Calculated properties

formula, symmetry, case, functional, WF [eV]
In4Cu, #125, "(001) face, film 17.3 angstroms in thickness", HSE06, 3.84